Computed values

1. CsRbGa2Br8 [R-3]: r2SCAN+rVV10 ΔE_f -1.38 eV atom⁻¹
2. cobalt(III) phosphate (CoPO4) [Pc]: r2SCAN+U ΔE_f -1.88 eV atom⁻¹